Simulation summary

rhombohedral RhIr2Al4 (space group R-3m) by DFT-r2SCAN → average DOS within approximately ±0.2 eV of the Fermi level 0.404 states/eV per atom